First-principles data

| compound | system | method | remark | up-polarity energy with respect to down polarity [J m-2] |
|---|---|---|---|---|
| orthorhombic (Pca2_1) ZrO2(001) ferroelectric capacitor with Ti-terminated TiN(111) electrodes at zero bias | 8 cation planes thick, rock-salt TiN strained to fit the film, abrupt single-domain model, polarization counted from cubic fluorite, with 1/2 H added for each outermost cation at its top interface | PBEsol with a finer k-mesh on r2SCAN+rVV10 geometries | not checked against measurements | -0.14 |
| orthorhombic (Pca2_1) Hf0.5Zr0.5O2(001) ferroelectric capacitor with Ti-terminated TiN(111) electrodes at zero bias | 8 cation planes thick, ordered alloy, rock-salt TiN strained to fit the film, abrupt single-domain model, polarization counted from cubic fluorite, with W in place of all the outermost cations and 1 O added for each outermost cation at its top interface | PBEsol on r2SCAN+rVV10 geometries | not checked against measurements | -1.20 |
| capacitor at V = 0 (film: wurtzite Al0.67Sc0.33N (0001), both electrodes: TiN (111) with Ti termination) | 8 cation planes thick, ordered alloy with zigzag chains of the rarer cation, rock-salt TiN strained to fit the film, single domain, with 1/3 O added for each outermost cation at its top interface | spin-polarized r2SCAN+rVV10 on geometries relaxed without spin | not checked against measurements; the electrode is strained by up to 5.6%; an interface reacted | -0.47 |
| short-circuited metal-insulator-metal stack (metal: Pt(111), insulator: wurtzite Al0.67Sc0.33N(0001)) | 8 cation planes thick, ordered alloy with zigzag chains of the rarer cation, fcc Pt strained to fit the film, abrupt single-domain model, with Sc in place of all the outermost cations at its top interface | PBEsol with a finer k-mesh on r2SCAN+rVV10 geometries | not checked against measurements | -0.60 |